DFT results

With r2SCAN+rVV10, we obtain for C22H30O4S2Si2 (P-1) a shear modulus of 5.2 GPa, an elastic modulus of 13.6 GPa, a Poisson's ratio (μ) of 0.31, a volumetric mass density of 1.35 g cm⁻³, a bulk modulus under hydrostatic loading of 9.7 GPa and an A^U of 2.6.
Calculations on Ga5PtIr4 (No. 123) with DFT (r2SCAN) yield a shear modulus of 60.2 GPa, an elastic modulus of 166 GPa, a Poisson's ratio (μ) of 0.38, a volumetric mass density of 15.5 g cm⁻³, a bulk modulus under hydrostatic loading of 230 GPa and an A^U of 1.3.
With DFT (r2SCAN), we obtain for Sm4MgRh (F-43m) a shear modulus of 24.2 GPa, an elastic modulus of 63.0 GPa, a Poisson's ratio (μ) of 0.30, a volumetric mass density of 7.14 g cm⁻³, a bulk modulus under hydrostatic loading of 52.4 GPa and an A^U of 0.01.
With r2SCAN+rVV10, we obtain for Tl4O3 (No. 11) a shear modulus of 16.9 GPa, an elastic modulus of 43.2 GPa, a Poisson's ratio (μ) of 0.28, a volumetric mass density of 10.6 g cm⁻³, a bulk modulus under hydrostatic loading of 31.2 GPa and an A^U of 0.57.
Calculations on VTiSr3O7 (No. 107) with r2SCAN+U yield a shear modulus of 85.6 GPa, an elastic modulus of 216 GPa, a Poisson's ratio (μ) of 0.26, a volumetric mass density of 5.13 g cm⁻³, a bulk modulus under hydrostatic loading of 149 GPa and an A^U of 0.12.
Calculations on Rh3Sr2O8 (No. 12) with DFT (r2SCAN) yield a shear modulus of 42.0 GPa, an elastic modulus of 114 GPa, a Poisson's ratio (μ) of 0.35, a volumetric mass density of 5.72 g cm⁻³, a bulk modulus under hydrostatic loading of 124 GPa and an A^U of 1.2.
Calculations on InPd2Pu2 (No. 127) with DFT (r2SCAN) yield a shear modulus of 31.4 GPa, an elastic modulus of 83.8 GPa, a Poisson's ratio (μ) of 0.33, a volumetric mass density of 11.8 g cm⁻³, a bulk modulus under hydrostatic loading of 84.0 GPa and an A^U of 0.45.
Calculations on Al2Ir2Co2TiHf (No. 115) with DFT (r2SCAN) yield a shear modulus of 100 GPa, an elastic modulus of 259 GPa, a Poisson's ratio (μ) of 0.29, a volumetric mass density of 11.5 g cm⁻³, a bulk modulus under hydrostatic loading of 202 GPa and an A^U of 0.39.
Calculations on NiLa3C4 (No. 12) with DFT (r2SCAN) yield a shear modulus of 28.1 GPa, an elastic modulus of 76.3 GPa, a Poisson's ratio (μ) of 0.36, a volumetric mass density of 6.29 g cm⁻³, a bulk modulus under hydrostatic loading of 88.5 GPa and an A^U of 6.2.
With DFT (r2SCAN), we obtain for W3Nb2 (No. 139) a shear modulus of 99.3 GPa, an elastic modulus of 264 GPa, a Poisson's ratio (μ) of 0.33, a volumetric mass density of 14.7 g cm⁻³, a bulk modulus under hydrostatic loading of 257 GPa and an A^U of 0.28.
With DFT (r2SCAN), we obtain for Bi2Ba3O8 (No. 166) a shear modulus of 20.5 GPa, an elastic modulus of 55.9 GPa, a Poisson's ratio (μ) of 0.36, a volumetric mass density of 6.59 g cm⁻³, a bulk modulus under hydrostatic loading of 62.4 GPa and an A^U of 1.5.
Calculations on Hf3ScGe4 (No. 6) with DFT (r2SCAN) yield a shear modulus of 61.3 GPa, an elastic modulus of 158 GPa, a Poisson's ratio (μ) of 0.29, a volumetric mass density of 9.86 g cm⁻³, a bulk modulus under hydrostatic loading of 125 GPa and an A^U of 1.4.
Calculations on Ba3SrSi8O8N8 (P1) with DFT (r2SCAN) yield a shear modulus of 50.0 GPa, an elastic modulus of 125 GPa, a Poisson's ratio (μ) of 0.26, a volumetric mass density of 4.23 g cm⁻³, a bulk modulus under hydrostatic loading of 80.5 GPa and an A^U of 3.0.
With DFT (r2SCAN), we obtain for cobalt triantimonide (No. 204) a shear modulus of 65.9 GPa, an elastic modulus of 160 GPa, a Poisson's ratio (μ) of 0.21, a volumetric mass density of 7.59 g cm⁻³, a bulk modulus under hydrostatic loading of 92.1 GPa and an A^U of 0.15. Experiment gives it a shear modulus of 61 GPa (skutterudite, 298 K, 99% dense), a Young's modulus of 148 GPa (skutterudite, 298 K, 99% dense), a Poisson's ratio of 0.2 (skutterudite, 298 K, 99% dense), a density of 7.64 g/cm³ (skutterudite, 298 K, X-ray density) and a bulk modulus of 81 GPa (skutterudite).
Calculations on Mn2TeSe3 (No. 6) with r2SCAN+rVV10 yield a shear modulus of 17.4 GPa, an elastic modulus of 45.3 GPa, a Poisson's ratio (μ) of 0.30, a volumetric mass density of 5.92 g cm⁻³, a bulk modulus under hydrostatic loading of 33.4 GPa and an A^U of 2.5.
Calculations on SnPdRhSc (No. 216) with DFT (r2SCAN) yield a shear modulus of 40.3 GPa, an elastic modulus of 111 GPa, a Poisson's ratio (μ) of 0.38, a volumetric mass density of 9.13 g cm⁻³, a bulk modulus under hydrostatic loading of 154 GPa and an A^U of 2.8.
Calculations on Cu5Ca (No. 191) with DFT (r2SCAN) yield a shear modulus of 43.0 GPa, an elastic modulus of 113 GPa, a Poisson's ratio (μ) of 0.32, a volumetric mass density of 6.72 g cm⁻³, a bulk modulus under hydrostatic loading of 103 GPa and an A^U of 0.10.
With DFT (r2SCAN), we obtain for inverse perovskite InTi3N a shear modulus of 68.6 GPa, an elastic modulus of 179 GPa, a Poisson's ratio (μ) of 0.31, a volumetric mass density of 6.13 g cm⁻³, a bulk modulus under hydrostatic loading of 154 GPa and an A^U of 0.02. As measured, it has a density of 6.15 g/cm³ (cubic, X-ray density).
With DFT (r2SCAN), we obtain for Zr3ScN (No. 221) a shear modulus of 63.9 GPa, an elastic modulus of 164 GPa, a Poisson's ratio (μ) of 0.29, a volumetric mass density of 5.80 g cm⁻³, a bulk modulus under hydrostatic loading of 128 GPa and an A^U of 0.36.
With DFT (r2SCAN), we obtain for Y4CoAl (F-43m) a shear modulus of 27.3 GPa, an elastic modulus of 70.8 GPa, a Poisson's ratio (μ) of 0.30, a volumetric mass density of 4.91 g cm⁻³, a bulk modulus under hydrostatic loading of 57.9 GPa and an A^U of 0.01.
Calculations on Al4Pd2ScY (No. 38) with DFT (r2SCAN) yield a shear modulus of 57.0 GPa, an elastic modulus of 145 GPa, a Poisson's ratio (μ) of 0.27, a volumetric mass density of 5.21 g cm⁻³, a bulk modulus under hydrostatic loading of 104 GPa and an A^U of 0.58.
With DFT (r2SCAN), we obtain for Ga2Co3CrV2 (No. 224) a shear modulus of 109 GPa, an elastic modulus of 275 GPa, a Poisson's ratio (μ) of 0.26, a volumetric mass density of 8.19 g cm⁻³, a bulk modulus under hydrostatic loading of 193 GPa and an A^U of 0.68.
With DFT (r2SCAN), we obtain for Sc12TiIn3 (P4/mmm) a shear modulus of 39.9 GPa, an elastic modulus of 99.3 GPa, a Poisson's ratio (μ) of 0.24, a volumetric mass density of 4.18 g cm⁻³, a bulk modulus under hydrostatic loading of 64.6 GPa and an A^U of 0.52.
With DFT (r2SCAN), we obtain for Al4Ga2Zn5 (No. 12) a shear modulus of 21.0 GPa, an elastic modulus of 57.0 GPa, a Poisson's ratio (μ) of 0.36, a volumetric mass density of 5.14 g cm⁻³, a bulk modulus under hydrostatic loading of 58.9 GPa and an A^U of 1.2.